Crystal, Space group, Method, Heat of formation [eV atom⁻¹]
Au₄P₂S₆, P1, optB86b-vdW, -0.09
ScTi2ZnAl6, Cmmm, r2SCAN, -0.45
Ir₂Si, I4/mmm, r2SCAN, -0.38
TlFe₃Te₃, P6₃/m, r2SCAN, -0.10